Computed values

1. trigonal SrSbAsO6 (P312), neutral missing O atom (VO), supercell size: 27 atoms, reference: pure elements: SevenNet-0 (machine-learned potential) formation energy 3.27 eV